We ran r2SCAN on missing O atom with Se added, near the boundary of amorphous SiO₂ on amorphous InGaZnO₄ (model 2) (depth in a-InGaZnO₄ = 1.2 Å, relative to interface 1) (remark: one site in one model; the defect moves or rebonds away from this site; a nearby site is lower; a lower structure may be missing; its depth differs with its charge; not checked against measurements) and found that its passivation reaction energy (negative if exothermic) exchanging atoms with trigonal Se (Fermi level at mid-gap of amorphous InGaZnO4) is 0.18 eV and its passivation reaction energy (negative if exothermic) from H2Se, releasing H2 (Fermi level at mid-gap of amorphous InGaZnO4) is 0.02 eV.